Simulation summary

DFT (PBEsol) gives the (110) TaCo₂Al surface (P4/mmm) (5.9 Å film) a DOS near EF (about ±0.2 eV) of 0.770 states/eV per atom.